DFT results

stannite Cu2ZnGeS4 [I-42m], +3% uniaxial strain along [001]
functional: PET-OMat-S (machine-learned potential)
energy relative to the unstrained cell: 3.272 meV/atom
uniaxial stress, positive in tension: 1.898 GPa

orthorhombic Ga2Ru [Fddd, #70], +1% biaxial strain in the (001) plane
functional: r²SCAN
energy relative to the unstrained cell: 2.379 meV/atom
mean in-plane stress, positive in tension: 2.901 GPa